Computed values

| Compound | System | Theory | Remark | Result |
|---|---|---|---|---|
| RuAl (CsCl prototype), Σ3 (112)[1-10] symmetric tilt grain boundary, Al on Ru site | 1 antisite/0.87 nm² | r2SCAN | not checked against measurements; the host has moments that may be an artifact | E_seg,min (from a substitutional site in bulk RuAl, negative if bound) -0.64 eV |
| substitutional P on Ru sites at the RuAl(110)/TiN(111) interface (Ti-terminated TiN) | substituting at the Ru site of greatest compression, areal density one solute per 1.64 nm², 13:21 cell matching, rotation angle 11.3°, TiN in-plane strains of 1.7% and -1.2% | r2SCAN | not checked against measurements; an idealized interface, with no sites tried inside the TiN; a lower, rearranged form isn't counted | ΔE_seg from a substitutional site in bulk RuAl (negative = attractive) -0.31 eV |